{"formula": "Fe2OF3", "sg": "Cmcm", "case": "+1% (001) biaxial strain", "xc": "SCAN", "remark": "not the ground state; doubtful", "density of states within about 0.4 eV of the Fermi level [states/eV per atom]": 0.432, "spin polarisation near the Fermi level [%]": -99.97}